monoclinic In5AgAuCu5 (space group Cm) | SevenNet-l3i5 (machine-learned potential) | ΔHf: -0.01 eV atom⁻¹
rhombohedral Zn7S5SeTe (space group R3m) | hybrid DFT (HSE06) | volume: 21.6 Å3/atom
orthorhombic VTlF8 (space group Amm2) | DFT (PBEsol) | volume: 13.5 Å3/atom
MgRh4Al3 (space group Cmmm), +1% biaxial strain in the (001) plane | DFT (r2SCAN) | lattice constant a: 6.066 Å | unit-cell edge length b: 12.13 Å | lattice parameter c: 2.970 Å | density: 7.854 g/cm^3 | average distance from each atom to its closest neighbor: 2.588 Å | distance from rhodium to the closest atom in its first coordination shell: 2.573 Å
orthorhombic Zn6Ni5Mn (space group Immm) | DFT (PBEsol) | bulk modulus B0: 160 GPa
NaSrSbCl6 (space group P312) | hybrid DFT (HSE06) | theoretical minimum vertical band gap: 4.244 eV | direction-averaged hole mass mh (harmonic mean): 1.506 mₑ
tetragonal CH4N2Se (space group P-42_1m), ε_biax = +3% in the (001) plane | DD-r2SCANH | theoretical Eg: 6.50 eV
trigonal Zn3In3Si2TaO14 (space group P321) | hybrid DFT (HSE06) | ΔHf: -2.06 eV atom⁻¹
alpha-Bi2SeO5 | optPBE-vdW | ΔHf: -1.30 eV atom⁻¹; vs lab value: formation enthalpy = -884.5 kJ/mol (298.15 K, determinations scatter widely, none recommended, decomposition vapour pressure)
monoclinic HfBa2Se4 (space group P2_1/m), applied [100]–[010] shear of +2.25% | DFT (LDA) | theoretical Eg: 2.20 eV
Sr2FeNbO6 (space group C2/m) | BLYP (remark: not the ground state) | ΔHf: -2.86 eV atom⁻¹
antiperovskite SnBa3O (space group Pm-3m) | WC | minimum optical phonon frequency ω_min at the Γ point (imaginary modes negative): 44.50 1/cm